compound; case; method; remark; energy relative to AbbA BcAbC stacking [meV per unit cell]; van der Waals gap (distance between facing atomic planes) [angstrom]
parallel bilayer of Bi2Se3 on InSe midway between AbbA BcAbC and AbbA CaBcA stacking; sites lettered from the bottom, anions in capitals, strained to a common lattice; optB86b-vdW; "not checked against measurements; sensitive to the choice of valence shells"; 20.88; 3.037